MACE-MPA-0 (machine-learned potential) gives Li2TaSbO6 in R-3, No. 148 (remark: without LO-TO splitting) a highest optical phonon frequency at Γ of 813 cm⁻¹.

SCAN gives fcc Pt a DOS within ~0.2 eV of EF of 1.628 states/eV per atom, a mean magnitude of the group velocity on the Fermi surface of 4.743 10⁵ m/s, a modulus of rigidity (Hill average) of 37.72 GPa, a modulus of elasticity (Hill average) of 108.5 GPa, a C11 of 346.8 GPa and a C12 of 268.8 GPa. In the lab, it shows a shear modulus of 61 GPa (fcc), a Young's modulus of 172 GPa (293 K), a C11 of 347 GPa (fcc) and a C12 of 250.7 GPa (single crystal, 300 K).